Calculated properties

PBEsol predicts that the band of the antisymmetric Hf-Cl stretch of Cl bonded to Hf (one mode per cell) at the reacting site after the step Y-O-H* + HfCl4 → Y-O-HfCl3* + HCl (earlier: YCp3 binds at O-H and loses Cp as CpH, then H2O replaces the grafted group's Cp with OH, releasing CpH (twice)) on low-cristobalite SiO2(101) (single-silanol coverage: 4.9 nm⁻²) (in-plane cell area of 1.6 nm²) (remark: such values missed their lab check in r2SCAN+rVV10; another conformer than in r2SCAN+rVV10; one OH had gained or lost an atom beforehand, which the equation doesn't show; the product may have lower forms; less sure, as it couples to atoms that were held) has a harm. freq. of 354 cm^-1.